DFT results

compound; case; functional; r_min(Ir-Ir) within the cluster [Å]; nearest-neighbor distance to a surface Cu atom [Å]; net Bader charge of the cluster [e]; Hirshfeld-partitioned net spin moment on the supported cluster [Bohr magnetons]; adhesion energy relative to the free cluster frozen in its supported geometry (positive = bound) [eV]
a 6-atom Ir cluster on Cu(111); lowest heaped or upright form; r2SCAN+rVV10; 2.35; 2.43; -0.94; 1.7; 12.69